Simulation summary

## amorphous Si<sub>3</sub>N<sub>4</sub> with NH<sub>2</sub> and NH surface densities of 4.3 and 4.3 nm⁻², etch step (*N)2SiF2 + HF(g) → (*N)SiF3 + *NH (HF breaking the Si-N back bond; once the site has reacted with 1 HF), Si center, neighbors before reaction F (1.59 Å), F (1.61 Å), N (1.73 Å) and N (1.75 Å), scission of the 1.73 Å bond, 1.16 nm² cell
transition-state theory on RPBE//r2SCAN+rVV10 results
remark: r2SCAN+rVV10 missed its lab check on barriers; its edge-sharing tetrahedra may be unusually reactive; one patch of a glass that a learned potential made; one site of one small amorphous model; the surface is metastable, as it has a lower form
log base 10 of the number of barrier crossings per second per open site from the gas at 25 °C and 1 Torr: -17.4
log base 10 of the number of barrier crossings per second per open site from the gas at 250 °C and 1 Torr: -8.9
log base 10 of the number of barrier crossings per second per open site from the gas at 600 °C and 1 Torr: -4.3

## 5-layer stack of MoS2 in AbA CaC AcA BaB AbA stacking, stacking sequence read from the bottom up, capital letters denote anions
DFT (LDA) results
remark: not checked against measurements; the LDA lacks long-range dispersion
interlayer adhesion energy per interface: 12.72 meV Å⁻²

## 4H-SiC [P63mc], N on C's site next to O on C's site, in its lowest form at each charge
DD-r2SCAN results
remark: the pair may not be bound; its two charges lie on unlike sites or axes; not checked against measurements
(2+/+) level relative to the valence band maximum: 1.87 eV
∂(ε(+2/+1) − E<sub>VBM</sub>)/∂P: 12 meV/GPa
pressure coefficient of the (+2/+1) transition level relative to the conduction band, as depth below the CBM: -9 meV/GPa

## self-trapped holes (peroxide, charge state +2) in amorphous In-Zn-O (In:Zn = 5:1), on atoms within a few angstroms of one oxygen site at the valence band top, originally bonded to zinc at 1.87 and 1.88 Å and indium at 2.07 Å
HISS results
remark: a learned potential made the glass; not checked against measurements, and a related check on crystals missed; one site in one model
(2+/0) level's depth below the conduction band minimum: 1.53 eV
(2+/0) level relative to the valence band maximum: 1.28 eV

## germanium [Fd-3m], Tl_Ge at the (111) CTB, charge state -1
r2SCAN (VASP) results
remark: not checked against measurements
segregation energy at the site closest to the fault plane (negative = bound): -0.034 eV

## 1T-HfS<sub>2</sub> monolayer, free-standing, with one top-side S point vacancy and one W atom
HSE06+rVV10 on r2SCAN+rVV10 geometries results
remark: not checked against measurements; assumes that the spin changes freely
E<sub>a</sub> for penetration of the sheet from above, from the landing site: 2.22 eV
E<sub>b</sub>(bottom→top) through the sheet, referenced to the landing site: 2.40 eV

## CuCl⁻ formation through loss of neutral H<sub>2</sub>O in DEA to gaseous CuCl(OH<sub>2</sub>)
PBE0-D3(BJ)//ωB97X-D3(BJ) results
remark: not checked against measurements
thermochemical threshold at 0 K: -0.24 eV

## Y- and Nb-codoped o-HfO<sub>2</sub> (Pca2₁), Y at 12.5% and Nb at 12.5% of the cation sublattice, zero pressure, one Hf<sub>24</sub>Y<sub>4</sub>Nb<sub>4</sub>O<sub>64</sub> SQS
DFT-r2SCAN results
mean static k value at fixed strain: 24.7
ε<sub>11</sub>^S (static, a = long axis): 21.2
clamped static relative permittivity along b: 27.0
static dielectric tensor component ε<sub>33</sub> at fixed strain, with 3 along the polar axis c: 25.9

## a-Al<sub>2</sub>O<sub>3</sub> with an OH site density of 7.2 sites/nm², reaction O-H* + MoCl5 → O-MoCl4* + HCl at a full inhibitor layer of bis(dimethylamino)dimethylsilane (bound by SiMe2(NMe2)2 + H* → SiC4H12N* + C2H7N; 1.8 per nm²), less one molecule per cell,, cell footprint 1.11 nm², gas pressure set to 10 Pa
transition-state theory on r2SCAN+rVV10 results
remark: not checked against measurements; one patch of a glass that a learned potential made; the slab has a lower form; with estimated vibrations
Arrhenius activation energy referenced to the adsorbed state at 400 °C: 0.53 eV
log10 of the pre-exponential factor for the reaction from the adsorbed state in s⁻¹ at 400 °C: 13.2
log10 k<sub>fwd</sub> (k<sub>fwd</sub> in s⁻¹, adsorbed reactant) at 400 °C: 9.2
log10(k<sub>rev</sub>/s⁻¹) at 400 °C: 8.9
lg of the reactive collision probability at the surface at 400 °C: 0.0

## SiBr<sub>2</sub>CH<sub>3</sub>_ads → SiBrCH<sub>3</sub>_ads + Br_ads on silicon-terminated Mo<sub>3</sub>Si(110)
optB88-vdW//rev-vdW-DF2 results
remark: not checked against measurements
energy of reaction with all species adsorbed separately: 0.02 eV

## m-hafnium dioxide, B interstitial (B<sub>i</sub>), overall spin moment 0 μB when the defect charge is +1, 1 μB when it is 0
DFT-r2SCAN results
remark: one charge is never the lowest (negative U); the host also self-traps holes; such energies were too low in their lab check
vertical emission energy for radiative hole capture at charge state 0: 2.81 eV

## hydroxylated α-cristobalite SiO<sub>2</sub>(101) (4.9 OH/nm², single silanols), etch step (*O)3Ge(OH) + HF(g) + H2O(g) → (*O)3GeF + H2O(g) + H2O(g) (HF replacing OH, with H2O as the proton's relay; Ge in place of the reacting Si atom), computational cell spanning 1.63 nm² in the surface plane
RPBE//r2SCAN+rVV10 results
remark: not checked against measurements
co-adsorption energy of the two reactant molecules (negative if bound): -0.75 eV
ΔE<sub>rxn</sub> with reactants and products at infinite separation: -0.23 eV
energy of reaction from infinitely separated reactants to surface-bound products prior to desorption: -0.81 eV
ΔE<sub>des</sub> for removal of both gas-phase products: 0.58 eV